a-In-Ga-O (cation ratio In:Ga = 1:1), O atom (bonded to 2 In and 1 Ga at 1.89 to 2.16 Å), quenched sample no. 5, free of defects / LAK on r2SCAN geometries (remark: such values missed their lab check; a learned potential made the glass) / ¹⁷O quadrupole coupling constant (C_Q): 5.49 MHz
a-Ga-Zn-O (cation ratio Ga:Zn = 1:1), O atom (bonded to 2 Ga and 1 Zn; 2.50 Å from the defect) at an O vacancy holding one H (charge -1; as H on metal; the missing O was bonded to 1 Ga and 3 Zn; nearest metals Zn at 1.7 Å, Ga at 1.7 Å, Zn at 1.8 Å, Zn at 2.1 Å and Zn at 3.7 Å) / HSE06 on r2SCAN geometries (remark: such values missed their lab check; a learned potential made the glass; it may ionize in a larger cell; metals trap two of the electrons) / ¹⁷O quadrupole coupling constant (C_Q): -5.58 MHz
amorphous indium gallium zinc oxide with an atomic ratio of In:Ga:Zn = 2:1:3, O atom (bonded to 2 In and 2 Zn; 3.61 Å from the defect) at interstitial H (charge -1; as a hydroxyl; nearest metals Zn at 2.6 Å, Zn at 2.6 Å, In at 2.6 Å, In at 2.8 Å and In at 2.8 Å) / DFT-r2SCAN (remark: such values missed their lab check; a learned potential made the glass; it may ionize in a larger cell; metals trap two of the electrons, and in HSE06 such forms are almost never as stable as charge +1; includes a lasting rearrangement of the glass) / ¹⁷O quadrupole coupling constant (C_Q): -3.00 MHz / asymmetry η_Q of the quadrupole coupling tensor: 0.54
a-In-Ga-O (cation ratio In:Ga = 1:5), O atom (bonded to 2 In and 1 Ga at 1.86 to 2.26 Å), quenched sample no. 3, free of defects / LAK on r2SCAN geometries (remark: such values missed their lab check; a learned potential made the glass) / ¹⁷O quadrupole coupling constant (C_Q): 3.68 MHz